First-principles data

Formula	Symmetry	Case	Functional	Remark	Result	experimental value
LaAu3Ge	P1	Sb substituting for Ge, 1 in 7	DFT-PBEsol	-	length of lattice vector a 4.924 angstrom; unit-cell parameter b 4.932 angstrom; c 5.309 angstrom; average of the 5 shortest interatomic distances from the doping site 2.773 angstrom; per-atom volume change ΔV/V_0 1.071 %	-
HfPtPd2	Cmcm, #63	-	DFT (r2SCAN)	-	E_f -1.0 eV/atom	-
Ti2Ni2Zn3	R-3m	-	DFT-PBEsol	-	frequency of the lowest Γ-point optical mode (negative values denote imaginary frequencies) 102.7 1/cm	-
K2TiBr4I2 (001) surface	C2/m, #12	film thickness 6.2 Å	hybrid DFT (HSE06)	-	valence band maximum below the vacuum level 6.7 eV	-
Cs2U2O7	C2/m, #12	neutral O self-interstitial, simulation box of 33 atoms	DFT-PBEsol	-	greatest distance moved by any host atom 0.561 angstrom	-
In4AlN5	I-4m2	-	DFT-PBEsol	without LO-TO splitting	highest Γ-point phonon frequency 636 1/cm	-
ZnAl2SnO6	R3, #146	neutral Zn-on-Al antisite (site 2 of 2), simulation box of 40 atoms	PBEsol+D3(BJ)	-	calculated widest band gap in the vicinity of the Fermi level 2.672 eV; calculated HOMO-LUMO gap 0.000 eV	-
gamma-Ag9In4	-	neutral Ag-on-In antisite (9-fold site), 52-atom host supercell, Ag-rich regime	DFT-PBEsol	doubtful	E_f -0.2 eV	-
Ni2SiO4	Fd-3m	Ga substituting for Ni, 1 in 16	DFT-PBEsol	-	calculated widest band gap in the vicinity of the Fermi level 0.724 eV; calculated HOMO-LUMO gap 0.000 eV	-
ScTi5N6	C2/m, #12	neutral N vacancy (site 1 of 2), simulation box of 36 atoms	hybrid DFT (HSE06)	-	near-Fermi-level density of states (DOS, window half-width ≈ 0.4 eV) 0.309 states/eV per atom	-
AgAu3Sb4Te4	Cm, #8	-	DFT-PBEsol	-	near-Fermi-level density of states (DOS, window half-width ≈ 0.4 eV) 0.357 states/eV per atom; maximum phonon frequency at Γ (simulation cell) 178.8 1/cm; energy of mixing ΔE_mix (reference states: AgSbTe and AuSbTe, both in space group C2/m) 4.550 meV per atom	-
quadruple perovskite Fe4Cu3CdO12	-	-	r2SCAN+rVV10	-	near-Fermi-level density of states (DOS, window half-width ≈ 0.4 eV) 0.235 states/eV per atom; DOS spin polarization near E_F 13.16 %; maximum local spin moment 3.249 Bohr magnetons	-
WMo	-	(100) film, approx. thickness 8 Å, Nb instead of the outermost Mo	DFT-PBEsol	-	mean nearest-neighbor separation 2.655 angstrom; thickness d from the bottommost to the topmost atom 6.334 angstrom; distance from a substituted site to the nearest host atom in the film 2.670 angstrom	-
CaPtH4	-	(001) film, around 10 Å in thickness, indices relative to the ordered structure's axes, outermost H exchanged for Cl	hybrid DFT (HSE06)	-	calculated bandgap 0.0 eV	-
Ni2As	Fm-3m, #225	Fe substituting for Ni, sublattice concentration 1/16	r2SCAN+rVV10	doubtful	DOS spin polarization near E_F -2.22 %; total spin moment m_s of the cell 4.368 Bohr magnetons	-
AgCu15Al4	P4/mmm	Cd substituting for Al (site 1 of 2), 25% Cd	MS-B86bl	-	near-Fermi-level density of states (DOS, window half-width ≈ 0.4 eV) 0.314 states/eV per atom	-
tetragonal double perovskite Sr2ZnWO6 (100) surface	-	film thickness 11.1 Å	r2SCAN+D3(BJ)-ATM	-	surface formation energy 1.4 J/m2	-
Li2Ta3N5	C2/m, #12	-	r2SCAN+D3(BJ)	-	calculated bandgap 0.0 eV	-
ZrAg5	C2/m	Li substituting for Ag (next to 12 Ag), 1 in 30	DFT (r2SCAN)	-	ΔE_sub -0.6 eV	-
CaZn2Bi2 (10-11) surface	P-3m1, #164	film thickness 10.4 Å	vdW-DF3-opt2	-	electron affinity χ 3.9 eV	-
YBr3	-	neutral Y vacancy in a sheet, simulation box of 32 atoms	DFT (LDA)	-	total spin moment m_s of the cell 3 Bohr magnetons; maximum local spin moment 0.490 Bohr magnetons	-
Ba2AuCu (11-20) surface	R3m, #160	film thickness 9.1 Å	DFT (LDA)	-	workfunction 2.0 eV	-
WPd8 (110) surface	I4/mmm, #139	film thickness 11.6 Å	DFT (r2SCAN)	-	surface formation energy 1.6 J/m2	-
BaCaLa (100) surface	P4/nmm, #129	film thickness 3.9 Å	DFT (r2SCAN)	doubtful: a label or description may not fit the structure that was computed	slab thickness between the outermost nuclei 4.925 angstrom	-
MoPt3Cu2 (101) surface	P4/mmm, #123	film thickness 5.3 Å	DFT-PBEsol	-	near-Fermi-level density of states (DOS, window half-width ≈ 0.2 eV) 0.786 states/eV per atom	-
Ta2Nb3VN6	P-6m2, #187	Sn substituting for Nb (site 2 of 2), sublattice concentration 1/12	r2SCAN+SOC	-	ΔE_sub 5.7 eV	-
Lu2ScAlO6	R3, #146	Pb substituting for Sc, sublattice concentration 1/4	r2SCAN+rVV10	-	ΔE_sub 8.1 eV	-
GaAl3P3Bi	R3m, #160	-	hybrid DFT (HSE06)	-	average volume per atom 23 Å3/atom	-
NaFeP (101) surface	P4/nmm, #129	film thickness 9.8 Å	r2SCAN+rVV10	-	net magnetic moment μ 0.7 μB/atom	-
ScAg2Zn	P4mm, #99	-	optPBE-vdW	-	near-Fermi-level density of states (DOS, window half-width ≈ 0.4 eV) 0.648 states/eV per atom	-
triclinic CuWO4	P-1, #2	Y substituting for W, sublattice concentration 1/4	r2SCAN0	not the ground state; doubtful	calculated widest band gap in the vicinity of the Fermi level 2.823 eV	undoped CuWO4 (P-1): band gap = 2.25 eV
Sr2NiCu3Si2	P3m1	(11-20) surface, 6.1 Å film	DFT (r2SCAN)	-	near-Fermi-level density of states (DOS, window half-width ≈ 0.2 eV) 0.636 states/eV per atom	-